{"formula": "MgGaMoO4", "sg": "Imma, No. 74", "xc": "r²SCAN+U", "unsigned quadrupole coupling constant (QCC) of Ga [MHz]": 8.30, "highest nuclear quadrupole resonance frequency of gallium [MHz]": 4.15, "molybdenum electric field gradient (V_zz) [×10²¹ V/m²]": 4.57, "quadrupole asymmetry parameter for molybdenum": 0.62, "unsigned quadrupole coupling constant (QCC) of Mo [MHz]": 2.43, "highest nuclear quadrupole resonance frequency of molybdenum [MHz]": 0.686}
{"formula": "NiAsO4·H2O", "sg": "C2/c", "xc": "r²SCAN+U", "unsigned quadrupole coupling constant (QCC) of H [MHz]": 0.200, "highest nuclear quadrupole resonance frequency of hydrogen [MHz]": 0.154, "arsenic electric field gradient (V_zz) [×10²¹ V/m²]": -2.35, "quadrupole asymmetry parameter for arsenic": 0.10, "unsigned quadrupole coupling constant (QCC) of As [MHz]": 17.7, "highest nuclear quadrupole resonance frequency of arsenic [MHz]": 8.84}
{"formula": "C16H30Al2N2O2", "sg": "P-1, No. 2", "xc": "r²SCAN+rVV10", "unsigned quadrupole coupling constant (QCC) of Al [MHz]": 18.5, "highest nuclear quadrupole resonance frequency of aluminum [MHz]": 5.03, "oxygen electric field gradient (V_zz) [×10²¹ V/m²]": 12.4, "quadrupole asymmetry parameter for oxygen": 0.84, "unsigned quadrupole coupling constant (QCC) of O [MHz]": 7.70, "highest nuclear quadrupole resonance frequency of oxygen [MHz]": 2.09}
{"formula": "HfVGaN", "sg": "P-3m1, No. 164", "xc": "DFT (r2SCAN)", "unsigned quadrupole coupling constant (QCC) of V [MHz]": 1.26, "highest nuclear quadrupole resonance frequency of vanadium [MHz]": 0.270, "gallium electric field gradient (V_zz) [×10²¹ V/m²]": -14.7, "quadrupole asymmetry parameter for gallium": 0.00, "unsigned quadrupole coupling constant (QCC) of Ga [MHz]": 60.9, "highest nuclear quadrupole resonance frequency of gallium [MHz]": 30.5}
{"formula": "BaSr2AsN", "sg": "P4/mmm", "xc": "r²SCAN+rVV10", "unsigned quadrupole coupling constant (QCC) of Sr [MHz]": 174, "highest nuclear quadrupole resonance frequency of strontium [MHz]": 28.9, "arsenic electric field gradient (V_zz) [×10²¹ V/m²]": 6.74, "quadrupole asymmetry parameter for arsenic": 0.00, "unsigned quadrupole coupling constant (QCC) of As [MHz]": 50.7, "highest nuclear quadrupole resonance frequency of arsenic [MHz]": 25.3}
{"formula": "Ca2ScPd2", "sg": "P4/mbm, No. 127", "xc": "DFT (r2SCAN)", "unsigned quadrupole coupling constant (QCC) of Sc [MHz]": 18.0, "highest nuclear quadrupole resonance frequency of scandium [MHz]": 3.86, "palladium electric field gradient (V_zz) [×10²¹ V/m²]": -8.88, "quadrupole asymmetry parameter for palladium": 0.45, "unsigned quadrupole coupling constant (QCC) of Pd [MHz]": 142, "highest nuclear quadrupole resonance frequency of palladium [MHz]": 41.0}
{"formula": "LaCoAl4", "sg": "Cmcm", "xc": "DFT (r2SCAN)", "unsigned quadrupole coupling constant (QCC) of Co [MHz]": 13.6, "highest nuclear quadrupole resonance frequency of cobalt [MHz]": 2.91}
{"formula": "CsK3Au2H6", "sg": "P-3m1, No. 164", "xc": "DFT (r2SCAN)", "unsigned quadrupole coupling constant (QCC) of H [MHz]": 0.065, "highest nuclear quadrupole resonance frequency of hydrogen [MHz]": 0.052}
{"formula": "Cs2MoSCl5", "sg": "I4mm, No. 107", "xc": "r²SCAN+U+rVV10", "unsigned quadrupole coupling constant (QCC) of Mo [MHz]": 0.652, "highest nuclear quadrupole resonance frequency of molybdenum [MHz]": 0.196, "sulfur electric field gradient (V_zz) [×10²¹ V/m²]": -9.43, "quadrupole asymmetry parameter for sulfur": 0.01, "unsigned quadrupole coupling constant (QCC) of S [MHz]": 15.8, "highest nuclear quadrupole resonance frequency of sulfur [MHz]": 7.91}
{"formula": "lutetium oxyhydroxide", "sg": "P21/m, No. 11", "xc": "DFT (r2SCAN)", "unsigned quadrupole coupling constant (QCC) of H [MHz]": 0.310, "highest nuclear quadrupole resonance frequency of hydrogen [MHz]": 0.232}
{"formula": "strontium yttrium ruthenate", "sg": "Fm-3m, No. 225", "xc": "DFT (r2SCAN)", "unsigned quadrupole coupling constant (QCC) of O [MHz]": 2.53, "highest nuclear quadrupole resonance frequency of oxygen [MHz]": 0.760}
{"formula": "Sr4Bi2N", "sg": "I4/mmm, No. 139", "xc": "r²SCAN+rVV10", "unsigned quadrupole coupling constant (QCC) of N [MHz]": 0.526, "highest nuclear quadrupole resonance frequency of nitrogen [MHz]": 0.394}
{"formula": "Cs2RbEuF6", "sg": "P21/c, No. 14", "xc": "DFT (r2SCAN)", "unsigned quadrupole coupling constant (QCC) of Rb [MHz]": 3.17, "highest nuclear quadrupole resonance frequency of rubidium [MHz]": 1.78}
{"formula": "HfZrCu2Ga2", "sg": "P-6m2, No. 187", "xc": "DFT (r2SCAN)", "unsigned quadrupole coupling constant (QCC) of Zr [MHz]": 37.6, "highest nuclear quadrupole resonance frequency of zirconium [MHz]": 11.3, "copper electric field gradient (V_zz) [×10²¹ V/m²]": -0.64, "quadrupole asymmetry parameter for copper": 0.00, "unsigned quadrupole coupling constant (QCC) of Cu [MHz]": 3.42, "highest nuclear quadrupole resonance frequency of copper [MHz]": 1.71}
{"formula": "Ba2LuNpO6", "sg": "Fm-3m, No. 225", "xc": "r²SCAN+U", "unsigned quadrupole coupling constant (QCC) of Lu [MHz]": 102, "highest nuclear quadrupole resonance frequency of lutetium [MHz]": 21.8, "oxygen electric field gradient (V_zz) [×10²¹ V/m²]": 0.69, "quadrupole asymmetry parameter for oxygen": 0.64, "unsigned quadrupole coupling constant (QCC) of O [MHz]": 0.426, "highest nuclear quadrupole resonance frequency of oxygen [MHz]": 0.120}
{"formula": "SbH3SO4F6", "sg": "P-1", "xc": "r²SCAN+rVV10", "unsigned quadrupole coupling constant (QCC) of S [MHz]": 8.78, "highest nuclear quadrupole resonance frequency of sulfur [MHz]": 4.50}
{"formula": "VMo5Al2", "sg": "P-4m2, No. 115", "xc": "DFT (r2SCAN)", "unsigned quadrupole coupling constant (QCC) of Al [MHz]": 1.01, "highest nuclear quadrupole resonance frequency of aluminum [MHz]": 0.276}
{"formula": "SrMg2Rh", "sg": "Cmcm", "xc": "DFT (r2SCAN)", "unsigned quadrupole coupling constant (QCC) of Mg [MHz]": 7.02, "highest nuclear quadrupole resonance frequency of magnesium [MHz]": 2.04, "rhodium electric field gradient (V_zz) [×10²¹ V/m²]": -1.39, "quadrupole asymmetry parameter for rhodium": 0.63}
{"formula": "RbKHfS3", "sg": "C2/c, No. 15", "xc": "r²SCAN+rVV10", "unsigned quadrupole coupling constant (QCC) of K [MHz]": 2.27, "highest nuclear quadrupole resonance frequency of potassium [MHz]": 1.22, "hafnium electric field gradient (V_zz) [×10²¹ V/m²]": -11.5, "quadrupole asymmetry parameter for hafnium": 0.82, "unsigned quadrupole coupling constant (QCC) of Hf [MHz]": 937, "highest nuclear quadrupole resonance frequency of hafnium [MHz]": 186}
{"formula": "Mg2NiPdGe2", "sg": "Ibam, No. 72", "xc": "DFT (r2SCAN)", "unsigned quadrupole coupling constant (QCC) of Ni [MHz]": 3.91, "highest nuclear quadrupole resonance frequency of nickel [MHz]": 2.03, "palladium electric field gradient (V_zz) [×10²¹ V/m²]": 2.75, "quadrupole asymmetry parameter for palladium": 0.49, "unsigned quadrupole coupling constant (QCC) of Pd [MHz]": 44.0, "highest nuclear quadrupole resonance frequency of palladium [MHz]": 12.6}
{"formula": "Li2SrPuCl8", "sg": "P-1, No. 2", "xc": "r²SCAN+U", "unsigned quadrupole coupling constant (QCC) of Sr [MHz]": 41.9, "highest nuclear quadrupole resonance frequency of strontium [MHz]": 6.41}
{"formula": "K3NaIrO6", "sg": "R-3c", "xc": "DFT (r2SCAN)", "unsigned quadrupole coupling constant (QCC) of Na [MHz]": 4.12, "highest nuclear quadrupole resonance frequency of sodium [MHz]": 2.06, "oxygen electric field gradient (V_zz) [×10²¹ V/m²]": -5.39, "quadrupole asymmetry parameter for oxygen": 0.92, "unsigned quadrupole coupling constant (QCC) of O [MHz]": 3.34, "highest nuclear quadrupole resonance frequency of oxygen [MHz]": 0.894}
{"formula": "La2PdZn4Ga3", "sg": "P-4m2, No. 115", "xc": "DFT (r2SCAN)", "unsigned quadrupole coupling constant (QCC) of Pd [MHz]": 158, "highest nuclear quadrupole resonance frequency of palladium [MHz]": 47.5}
{"formula": "Tutton's salt Cs2Mg(SO4)2·6H2O", "xc": "DFT (r2SCAN)", "unsigned quadrupole coupling constant (QCC) of Mg [MHz]": 3.82, "highest nuclear quadrupole resonance frequency of magnesium [MHz]": 1.06, "sulfur electric field gradient (V_zz) [×10²¹ V/m²]": -0.65, "quadrupole asymmetry parameter for sulfur": 0.88, "unsigned quadrupole coupling constant (QCC) of S [MHz]": 1.09, "highest nuclear quadrupole resonance frequency of sulfur [MHz]": 0.609}